Calculated properties

LAK ΔSCF on r2SCAN geometries gives an O atom (of a hydroxyl; neighbours Ga at 1.90 Å (which has 4 O), Ga at 2.06 Å (5 O); H at 1.002 Å; 1.0 Å from the defect) at an O vacancy holding two H (charge +2; as one H on metal and a hydroxyl; the missing O was bonded to 1 Ga and 2 Zn; nearest metals Ga at 2.1 Å, Zn at 2.2 Å, Zn at 2.5 Å, Zn at 3.3 Å and Ga at 3.9 Å) in low-density a-InGaZnO4 (ρ = 5.53 g/cm³) (remark: a learned potential made the glass; without the cell's charged background, about 0.2 eV higher per unit of positive charge) an O 1s XPS binding energy shift vs. the mean over O atoms in the defect-free film of 1.96 eV.